Calculated properties

trigonal Nb2Na2Se3S(11-20) surface in P3m1, slab thickness = 8.7 Å by WC (remark: doubtful: it includes the strain energy of another functional's geometry) -> surface energy σ 1.07 J m-2